| compound | system | method | remark | result |
|---|---|---|---|---|
| clean (-111) surface of monoclinic HfO2 | ordered monolayer of the carboxylic acid C7H6O2 (R-COOH → RCOO* + H*, R = phenyl, H* on a surface anion), 4.58 molecules per square nanometre, with 2 in the computational cell | rev-vdW-DF2 | not checked against measurements | ΔE_rxn per molecule (vs uncoated surface + gas, negative if favourable) -2.37 eV; reaction energy per unit area relative to the uncoated surface and gas-phase molecules (negative = favorable) -10.9 eV/nm² |
| clean Cu(111) | ordered monolayer of the carboxylic acid C9H18O2 (R-COOH → RCOO* + ½ H2, R = octyl), 3.64 molecules per square nanometre, with 1 in the computational cell | r2SCAN+rVV10 on rev-vdW-DF2 geometries | not checked against measurements | ΔE_rxn per molecule (vs uncoated surface + gas, negative if favourable) -1.41 eV; Φ_bare 4.95 eV |
| bare Mo(110) | ordered monolayer of the phosphonic acid C18H39O3P (R-PO(OH)2 → RPO3H* + ½ H2, R = octadecyl), 3.58 molecules per nm², 1 per cell | rev-vdW-DF2 | not checked against measurements | ΔE_rxn per molecule (vs uncoated surface + gas, negative if favourable) -4.12 eV; reaction energy per unit area relative to the uncoated surface and gas-phase molecules (negative = favorable) -14.7 eV/nm²; Φ_bare 4.82 eV |
| bare Ru(0001) | ordered monolayer of the phosphonic acid C4H11O3P (R-PO(OH)2 → RPO3H* + ½ H2, R = butyl), 3.17 molecules per nm², 1 per cell | optB88-vdW on rev-vdW-DF2 geometries | not checked against measurements | ΔE_rxn per molecule (vs uncoated surface + gas, negative if favourable) -2.50 eV |
| α-quartz SiO2(0001) with 9.7 geminal silanols per nm² | ordered monolayer of the aminosilane C8H21NSi (O-H* + R-SiMe2(NMe2) → O-SiMe2R* + HNMe2, R = butyl), 1.95 molecules per nm², 2 per cell | BEEF-vdW on rev-vdW-DF2 geometries | not checked against measurements | ΔE_rxn per molecule (vs uncoated surface + gas, negative if favourable) -0.81 eV |
| bare α-Al2O3(0001) | ordered monolayer of the phosphonic acid C2H7O3P (R-PO(OH)2 → RPO3H* + H*, R = ethyl, H* on a surface anion), 3.41 molecules per nm², 2 per cell | r2SCAN+rVV10 on rev-vdW-DF2 geometries | not checked against measurements; protons moved, so the layer isn't quite the equation's product; includes a rearrangement of the surface | ΔE_rxn per molecule (vs uncoated surface + gas, negative if favourable) -3.98 eV |
| clean anatase TiO2(101) surface | ordered monolayer of the phosphonic acid C11H25O4P (R-PO(OH)2 → RPO3H* + H*, R = 11-hydroxyundecyl, H* on a surface anion), 2.58 molecules per square nanometre, with 1 in the computational cell | rev-vdW-DF2 | not checked against measurements | ΔE_rxn per molecule (vs uncoated surface + gas, negative if favourable) -3.10 eV; reaction energy per unit area relative to the uncoated surface and gas-phase molecules (negative = favorable) -8.0 eV/nm² |
| clean W(110) | ordered monolayer of the amine C10H6F17N (R-NH2 → RNH2*, R = 1H,1H,2H,2H-perfluorodecyl), 2.36 molecules per square nanometre, with 1 in the computational cell | optB88-vdW on rev-vdW-DF2 geometries | not checked against measurements | ΔE_rxn per molecule (vs uncoated surface + gas, negative if favourable) -2.37 eV |
| unfunctionalized TiN(100) | ordered monolayer of the thiol C10H5F17S (R-SH → RS* + ½ H2, R = 1H,1H,2H,2H-perfluorodecyl), 3.74 molecules per square nanometre, with 2 in the computational cell | optB88-vdW on rev-vdW-DF2 geometries | not checked against measurements | ΔE_rxn per molecule (vs uncoated surface + gas, negative if favourable) -2.34 eV |